MgCuSnS4 (space group Imma, No. 74), Bi on the Mg site, 1 in 4 by DFT (r2SCAN) → ΔE_sub 1.64 eV